When the reaction Ru(C6H6)(chd·H)* + H2 → RuH(C6H6)(chd·H)* + H* (with that H on an atom that held the fragment) on amorphous Si3N4 with 4.3 NH2 and 4.3 NH per nm², carrying the product of N-H* + Ru(C6H6)(chd) → N-Ru(C6H6)(chd·H)* (1.16 nm² cell, gas at 10 Pa) is calculated with transition-state theory on HSE06-D3(BJ)//r²SCAN+rVV10 (remark: not checked against measurements; a lower path may exist; its edge-sharing tetrahedra may be unusually reactive; one patch of a glass that a learned potential made; the precursor's own reaction is doubtful; the slab has a lower form; with estimated vibrations), the log10 of the rate constant from the adsorbed state in s⁻¹ at 250 °C is 7.2.
We ran scalar-relativistic PBE0 on the vanadium–zirconium neutral-atom pair in isolation (lowest state found, impact parameter b = 0, vs. Ecm) (remark: not checked against measurements) and found that its distance of closest approach at 1000 eV is 0.577 angstrom and its distance of closest approach at 3000 eV is 0.3975 angstrom.
We ran DD-r²SCAN on a sulfur-on-oxygen substitution (SO) in monoclinic gallium sesquioxide (most stable configuration of each charge state) (remark: not checked against measurements) and found that its relaxation volume of the defect with charge 0 is 11.1 Å³, its strain derivative of the formation energy in charge state 0 under tensile biaxial strain in the (001) plane is -124 meV/% and its strain derivative of the defect formation energy under uniaxial tension along [100], charge state 0 is -6 meV/%.
When the chlorine–mercury neutral-atom pair in isolation (lowest state found, classical two-body scattering using the repulsive portion of V(R), COM collision energy) is calculated with scalar-relativistic Hartree-Fock (remark: not checked against measurements), the momentum-transfer cross section at 100 eV is 4.43 Å², the momentum-transfer cross section at 300 eV is 2.73 Å², the momentum-transfer cross section at 1000 eV is 1.49 Å² and the momentum-transfer cross section at 3000 eV is 0.760 Å².